{"compound": "Ca2CuO2Cl", "space_group": "R-3m", "method": "r2SCAN meta-GGA", "cell length a [Å]": 3.742, "c-axis length [Å]": 26.98, "crystal density [g/cm3]": 3.216, "nearest-neighbor distance averaged over all atoms [Å]": 2.152}